Computed values

NiK2Sb2 (space group Cmcm, no. 63); r2SCAN+rVV10 shifted to the HSE06 gap; α_direct at λ = 589 nm: 28 per μm; maximum theoretical PV efficiency for a 0.5-micrometer-thick absorber (direct absorption only): 20.4 %
V3SrO9 (space group C2221, no. 20); r2SCAN shifted to the HSE06 gap; α_direct at λ = 589 nm: 19 per μm
RbGeH (space group P21/m, no. 11); r2SCAN+rVV10 shifted to the HSE06 gap; α_direct at λ = 589 nm: 16 per μm
Sr3SiP4 (space group Pnma, no. 62); r2SCAN shifted to the HSE06 gap; α_direct at λ = 589 nm: 6.8 per μm
Nb2Cs3AsSe11 (space group Cc, no. 9); r2SCAN+rVV10 shifted to the HSE06 gap; α_direct at λ = 589 nm: 9.8 per μm
Cs4NaAg3F12 (space group I4/mmm); r2SCAN shifted to the HSE06 gap; α_direct at λ = 589 nm: 37 per μm
CaWBO5 (space group C2/c); r2SCAN+U shifted to the HSE06 gap; α_direct at λ = 589 nm: 21 per μm
TiCs2I4Cl2 (space group C2/m, no. 12); r2SCAN+rVV10 shifted to the HSE06 gap; α_direct at λ = 589 nm: 6.8 per μm
CrO5Se (space group P-1, no. 2); r2SCAN shifted to the HSE06 gap; α_direct at λ = 589 nm: 20 per μm
AmNaRb2I6 (space group R-3m, no. 166); r2SCAN+rVV10 shifted to the HSE06 gap; α_direct at λ = 589 nm: 10 per μm
NpK2RbS4 (space group P2/m, no. 10); r2SCAN+rVV10 shifted to the HSE06 gap; α_direct at λ = 589 nm: 6.9 per μm
Fe3P6O20 (space group C2221, no. 20); r2SCAN+U shifted to the HSE06 gap; α_direct at λ = 589 nm: 9.4 per μm
C21H12OS2 (space group P2/c); r2SCAN+rVV10 shifted to the HSE06 gap; α_direct at λ = 589 nm: 7.2 per μm
TaCa3N3 (space group Cmcm, no. 63); r2SCAN shifted to the HSE06 gap; α_direct at λ = 589 nm: 20 per μm
ScAg2O4 (space group C2/c, no. 15); r2SCAN shifted to the HSE06 gap; α_direct at λ = 589 nm: 40 per μm
CdRuTeO6 (space group P-31c); r2SCAN shifted to the HSE06 gap; α_direct at λ = 589 nm: 37 per μm